Simulation summary

Co3Ga2Al2 [R-3m] by PET-OMat-S (machine-learned potential) -> ΔHf -0.39 eV atom⁻¹
B3N6NaPb2Sr2 [Fmmm, no. 69] by HSE -> ΔHf -0.55 eV atom⁻¹
AuCuTe [Cmcm, no. 63] by MACE-MPA-0 (machine-learned potential) -> ΔHf -0.01 eV atom⁻¹
MoSi8W3 [Cmmm, no. 65] by DFT-LDA (remark: doubtful: it includes the strain energy of another functional's geometry) -> ΔHf -0.47 eV atom⁻¹
CsK2Au3Sb2 [R-3m] by GGA-PBEsol -> ΔHf -0.44 eV atom⁻¹
Ag4Ga [I-42m, no. 121] by GGA-PBEsol -> ΔHf 0.12 eV atom⁻¹
CN2Nb2Ta [P3m1, no. 156] by PET-OMat-S (machine-learned potential) -> ΔHf -0.89 eV atom⁻¹
BaO8Se2Tl2 [R-3m, no. 166] by LAK (remark: doubtful: it includes the strain energy of another functional's geometry) -> ΔHf -1.47 eV atom⁻¹